Calculated properties

Cl transfer from TiCpCl3* to AlCl3* giving TiCpCl2* and AlCl4* on Al-terminated γ-TiAl(110); r²SCAN+rVV10//rev-vdW-DF2 (remark: the same calculation in rev-vdW-DF2 missed its lab check; the energy of spin polarization is rev-vdW-DF2's; DFT didn't follow the whole path; the slab's lower magnetic state isn't used; further bonds break past the saddle); energy barrier measured from the isolated adsorbed reactants 0.16 eV
single Cu atom adsorbed on a pseudomorphic Pt bilayer on Ru(0001); RPBE (remark: the same calculation in r2SCAN+rVV10 missed its lab check on metal adatoms; the added element's arrangement is assumed); Ead, free-atom reference (negative for exothermic adsorption) -2.679 eV
SiO2 on Si(001) (model 2), O atom (bonded to 3 Si at 1.77 to 1.80 Å; 1.8 Å from the defect's centre; 0.1 Å into the amorphous SiO2 from the interface) at a Si dangling bond (backed by three O) (charge +1; 1.5 Å into the amorphous SiO2 from the interface) in a stack; HSE06 ΔSCF (remark: atoms' shifts narrowly missed their lab check; one small model of the interface); ΔEB(O 1s) relative to the same atom in the defect-free system 2.46 eV
gas-phase dissociative ionization e⁻ + BH2(NMe2) → BH(NMe2) + H⁺ + 2 e⁻; B2GP-PLYP-D3(BJ)//ωB97X-D3(BJ) (remark: not checked against measurements); 0 K thermochemical limit for the reaction 18.03 eV
amorphous InGaZnO4 of low density (5.24 g/cm³), Ga atom (bonded to 5 O at 1.85 to 2.05 Å), defect-free, quenched sample 1; r²SCAN with semicore states (remark: such values missed their lab check; a learned potential made the glass; the sign means little, as η is near 1); C_Q (e²qQ/h) of ⁷¹Ga 9.2 MHz
bare Al(111) surface, surface Al atom (bonded to 9 Al, and to Ga of the adsorbate; 0.1 Å above the adsorbate-free surface's top heavy atom; one of 2 alike) beside reacted GaMe3 (split into C2H6Ga (on Al) and CH3 (on Al)), adsorbed at a surface density of 0.91 × 10¹⁴ per cm²; r²SCAN on r²SCAN+rVV10 geometries (remark: other products may be lower); Al Bader charge (ground state) 0.22 e; Bader charge of Al with the core hole (hole charge included) -1.26 e; highest minus lowest initial-state Al 2p3/2 core-level shift (CLS) among like atoms 0.14 eV
protonolysis reaction BCl3(g) + NH3(g) → BCl2NH2(g) + HCl(g); ωB97M-V//ωB97X-D3(BJ); reaction enthalpy ΔHr (298 K) -55.1 kJ/mol; ΔG of reaction at 100 °C and 1 bar -54.7 kJ/mol; ΔG of reaction at 200 °C and 1 bar -54.7 kJ/mol; ΔG of reaction at 300 °C and 1 bar -54.8 kJ/mol; ΔG of reaction at 400 °C and 1 bar -55.1 kJ/mol
fragmentation of a free AsH molecule into As⁺ + H⁻ by inelastic electron scattering; CCSD(T)//ωB97X-D3(BJ) (remark: not checked against measurements; an atom's spin-orbit lowering may be too small); 0 K thermochemical limit for the reaction 11.76 eV
polar orthorhombic (Pca21) Hf0.5Zr0.5O2 with Ga on 6.25% of the cation sites and Ta on 6.25% of the cation sites, unstressed, one Hf14Zr14Ga2Ta2O64 SQS, uniform polarization inversion, polar → tetragonal → reversed polar; LDA (remark: not checked against measurements); ferroelectric switching barrier 37.4 meV per formula unit; total energy change on polarization reversal with the dopant configuration frozen 2.3 meV per formula unit; Ps along c (ΔP/2) 53.2 μC/cm²
gas-phase reaction Hf(CH3O)(MeCp)2(CH3) + Si(NH2)4 → Hf(MeCp)2(CH3)(NH2) + Si(NH2)3(OCH3), second reactant: a molecular model of an amino group; surface modeled: silicon nitride; r²SCAN-D4//ωB97X-D3(BJ) (remark: not checked against measurements); relative enthalpy ΔH of the singlet TS in step 2 of 2 at 298 K (separated reactants as zero) 44.3 kJ/mol
the reaction Pt(CH2)(CH3)* → Pt(CH3)* + CH2* on Si-terminated PtSi(011) (axes b < a < c); harmonic transition-state theory on rev-vdW-DF2 (remark: this method missed its lab check on barriers); log10(kf/s⁻¹) at 200 °C 8.4; log10(kf/s⁻¹) at 300 °C 9.2; log10(kf/s⁻¹) at 400 °C 9.7; log10 of the backward rate constant in site⁻¹ s⁻¹ at 300 °C and unit coverages 9.3
thermal ALD of Mo on Mo(321) using Mo(CO)6 and O2, doses: 10 Pa for 2 s then 100 Pa for 10 s, with 5 s purges; a mean-field microkinetic model on r²SCAN+rVV10//rev-vdW-DF2 (worse than guessing on published processes) (remark: this model missed its lab check; every site acts as a step edge in the model; the model has no sink for the precursor's carbon, so any that stays limits growth; saturation is unsure, as dense layers rebuild the surface; self-limited growth, with solid MoO2 favoured); net growth per cycle of molybdenum at a deposition temperature of 100 °C 2.5 atoms/nm²